{"formula": "reaction Ir(Cp)* → Ir* + (Cp)* on Ir(211)", "xc": "harmonic transition-state theory on rev-vdW-DF2", "remark": "this method missed its lab check on barriers; no saddle, and the path may rise further", "base-10 logarithm of the forward reaction rate constant in s⁻¹ at 200 °C": 6.9, "base-10 logarithm of the forward reaction rate constant in s⁻¹ at 300 °C": 8.0, "base-10 logarithm of the forward reaction rate constant in s⁻¹ at 400 °C": 8.7, "log10(k_rev/s⁻¹) at 300 °C, per site at unit coverages": 8.0}
{"formula": "elementary step cyclo[CH2CH2CH2CH2CH]* → cyclo[CH2CH2CH2CHCH]* + H* on the Rh(111) surface", "xc": "harmonic transition-state theory on rev-vdW-DF2", "remark": "this method missed its lab check on barriers; the saddle is mainly another motion than the bond's breaking", "base-10 logarithm of the forward reaction rate constant in s⁻¹ at 200 °C": 10.2, "base-10 logarithm of the forward reaction rate constant in s⁻¹ at 300 °C": 10.7, "base-10 logarithm of the forward reaction rate constant in s⁻¹ at 400 °C": 11.0, "log10(k_rev/s⁻¹) at 300 °C, per site at unit coverages": 5.9}